Computed values

Within PBEsol, SrLaInSn in F4̄3m is found to have an elastic stiffness coefficient c44 of 36.46 GPa, an unscreened plasma energy averaged over polarisation directions of 4.282 eV, a ρ × λ (directional average) of 15.76 10⁻¹⁶ Ω m² and a νH of 0.312. Within PBEsol, Cu₂ScAlO₄ in R3̄m (periodic 2/2 multilayer) is found to have an E_f of -2.23 eV per atom. Within PBEsol, Sc₂Rh₄ZnGa in P4/mmm is found to have a bulk modulus B of 179 GPa. Within HSE06, Y3As2Bi in P-3m1 (+0.8% biaxial strain in the (0001) plane) (remark: without LO-TO splitting) is found to have a highest phonon wavenumber at q = 0 (without LO–TO splitting) of 207 cm-1. Within PBEsol, Hg₂Zn₂Se₃Te in Cm (lattice fixed to that of Cd₂Zn₂Se₃Te) is found to have a lowest ω_opt(Γ) (< 0 if imaginary) of 21.20 cm-1. Sc₃SbBi₂ in P3̄m1 was studied in r2SCAN, where its E_f equals -0.95 eV per atom. Li₂HfCl₆ in R3̄ (under uniaxial strain of -1% in the [112̄0] direction) was studied in PET-OMat-S+D3(BJ) (machine-learned potential) (remark: without LO-TO splitting), where its highest phonon wavenumber at q = 0 (without LO–TO splitting) equals 333 cm-1. Ga₄C₃ in R3̄m was studied in r²SCAN-L, where its hole eff. mass (directional harmonic avg.) equals 0.352 m₀.